thermal ALD of Ir on Ir(111) from Ir(acac)(CO)2, then SiH(CH3)3 (doses: 10 Pa for 2 s then 100 Pa for 10 s, with 5 s purges, acac: acetylacetonate) was studied in a mean-field microkinetic model on optB88-vdW//rev-vdW-DF2 (worse than guessing on published processes) (remark: this model missed its lab check; the model has no sink for the precursor's carbon, so any that stays limits growth; no growth of Ir, with solid C favoured; that may be false, as this functional puts deposition too far uphill; not yet steady), where its net growth per cycle (GPC) of Ir at 200 °C equals 0.00 atoms/nm².